DFT results

| Compound | Space group | Case | Theory | Remark | Result |
|---|---|---|---|---|---|
| orthorhombic Cu3O5Sr2 | Cmmm | Sr vacancy hopping, ion charge: 2, path: the easiest | r²SCAN on a learned potential's paths | - | migration barrier 2.55 eV |
| CdTe | - | Cr substituting for Cd, under the most favorable growth conditions for the defect | r²SCAN+rVV10 with HSE06 band edges | - | formation energy with Fermi level in mid gap 0.88 eV |
| La5O2NS4 | C2/m | (201) surface, ending in S over O, from the bulk band edges | r2SCAN | - | ionization energy 5.0 eV |
| Mn3FeO8 | R-3m | - | r²SCAN+U+rVV10 | - | layer net moment 11 μB per formula unit; layer thickness between outermost nuclei 1.91 Å; layer strain when freed -0.2 %; layer spacing in the crystal 4.41 Å; shortest contact between layers 3.01 Å |
| rhombohedral B6O18RhSr6Y | R-3 | (31-42) facet, Sr (out of Sr2BO) termination above O, a half layer of O, a half layer of O, SrBO (out of Sr2BO) and SrB2O3 | r2SCAN | - | filled surface states above valence top 0.63 eV; empty surface states below conduction bottom 0.85 eV; tensile surface stress averaged over directions 0.0 N/m |
| monoclinic ordered Hg0.5Zn0.5S | Cm | Fe substituting for Zn, at (0.49, 0, 0.48), Wyckoff 2a | r²SCAN with HSE06 band edges | further charges may be stable | transition level above valence band (+1/0) 0.94 eV; transition level below conduction band (+1/0) 0.58 eV |
| monoclinic Ca5O6Sr | C2/m | Cl substituting for O, Wyckoff site 8j, x = 0.24, y = 0.33, z = 0.75, optimal growth conditions for forming the defect | r²SCAN with HSE06 band edges | - | formation energy with Fermi level at valence band top (charge +1) -2.01 eV; formation energy with Fermi level at valence band top (charge 0) 3.15 eV |
| elpasolite-type F6H8InN2Na | - | (110) facet, 2 F termination above 2 H, from the bulk band edges | HSE06 | - | electron affinity 2.4 eV |
| Y0.5Sn0.5MgCu4 | F-43m | chemically disordered alloy | r2SCAN | - | volume 15 Å³ per atom |
| rhombohedral Al4CdSSb4 | R3m | Cd vacancy defect | r²SCAN+rVV10 with HSE06 band edges | further charges may be stable | transition level above valence band (-1/-2) 0.12 eV; transition level below conduction band (-1/-2) 1.22 eV |
| monoclinic AlO4W | C2/m | diffusion of interstitial Al, ion charge: 3, path: the easiest | HSE06 on a learned potential's paths | - | migration barrier 0.50 eV |
| monoclinic S2Si | P21/c | - | HSE06 | - | calculated layer band gap 4.25 eV |
| Na2Li(NH2)3 | P42/m | Na vacancy, site 2a at 0 0 0, in equilibrium with the phases into which the crystal would decompose | r²SCAN with HSE06 band edges | further charges may be stable | formation energy with Fermi level in mid gap 1.32 eV |
| orthorhombic ordered Ba0.75Sr0.25O | Cmmm | interstitial O | r²SCAN with HSE06 band edges | further charges may be stable | transition level above valence band (0/-2) 2.07 eV; transition level below conduction band (0/-2) 1.33 eV |
| orthorhombic Ba2C2F3O6Y | Pbcn | K substituting for Ba | r²SCAN with HSE06 band edges | further charges may be stable | transition level above valence band (0/-1) 1.62 eV; transition level below conduction band (0/-1) 5.75 eV |
| orthorhombic MgNb2O4 | Pbcm | (011) facet, 2 O termination above MgNb, from the bulk band edges | r2SCAN | - | electron affinity 3.0 eV |